compound	system	functional	remark	result
diamond cubic Si	substitutional lithium dopant	r²SCAN	may be far off, from a poor partition	Bader charge of the Li atom in charge state +1 0.84 e; Bader charge of the Li atom in charge state 0 0.83 e; Bader charge of the Li atom in charge state -1 0.82 e
SiO₂ (amorphous, dried, strained and exposed Si sites, 1.4 free OH/nm²)	band of the Si-O stretch of OH bonded to Si (mixed with the motion of the slab's own bonds; one mode per cell) at the reacting site before the step O-H* + SiMe3(NMe2) → O-SiMe3* + HNMe2, cell area 1.5 nm²	rev-vdW-DF2	not checked against measurements; one small patch, and a learned potential made the glass	integrated IR absorption intensity per cell, polarised along the surface normal 13 km/mol
Σ3 [11̄0] (441)/(225) asymmetric tilt boundary in CsCl-type IrAl	-	GGA-PBEsol	not checked against measurements	work of separation (W_sep) 3.55 J/m2
H₃PO₄-aided Si-O hydrolysis step in aqueous etching of Hf silicate (cluster model Si(OH)₃-OHf(OH)₃)	with 3 extra explicit water molecules and 1 M etchant, via an associative route	ωB97M-V/SMD//B3LYP-D4	this method missed its lab check; in ωB97M-V/SMD it lies below a neighboring minimum, so is no barrier from that side; includes the metal's uptake of water; the metal may hold too few waters; forms with a further bridge, which can be much lower, were left out	ΔG(TS3, Si–O cleavage) vs. separated reactants at 25 °C -5.9 kJ mol⁻¹
Gd substituting for Ga at the 180° domain wall on (101̄0) in wurtzite GaN	zigzag inversion domain wall IDB*, defect charge 0, one defect in every 99 Å² of wall plane	r2SCAN+rVV10	not checked against measurements	defect–wall interaction energy, with attraction counted as positive 0.126 eV; energy difference between the two domains (absolute value) 0.000 eV
a free-standing (010) film of 8 cation layers cut from non-polar orthorhombic (Pbcn) Hf0.5Zr0.5O2	indexed on a 4.9 × 5.7 × 5.2 Å cell, Hf and Zr in alternate planes, bare	one-shot HSE06 on r2SCAN+rVV10 orbitals and geometries	not checked against measurements; the k-mesh can miss a band edge	ionisation energy on the higher-vacuum-level side 8.03 eV; ionization energy of the surface with the lower vacuum level 7.55 eV; χ (face with higher E_vac) 3.08 eV; lower-vacuum-level-side electron affinity 2.60 eV; calculated VBM–CBM gap (counting any surface states) 4.95 eV
diffusion of sulfur in bulk copper	-	GGA-PBEsol	the same calculation in r2SCAN missed its lab check	E(substitutional S) − E(most stable S state there) 0.00 eV; energy of the S_Cu–V_Cu pair relative to the most stable S state there 0.87 eV
SiO₂/4H-SiC(11̄00) stack	Si atom (bonded to 4 O at 1.61 to 1.65 Å; 4.3 Å into the amorphous SiO2 from the interface) in a stack	PBEsol ΔSCF on HSE06 geometries	atoms' shifts narrowly missed their lab check; one small model of the interface; the frozen core made Si's shifts 12% too large in test molecules; includes this model's interface dipole	silicon 2p binding energy minus its average over the interior of the 4H-SiC 2.62 eV; initial-state contribution to the Si 2p core-level shift relative to the mean line inside the 4H-SiC 1.14 eV; Si 2p final-state shift vs. the mean BE inside the 4H-SiC 1.48 eV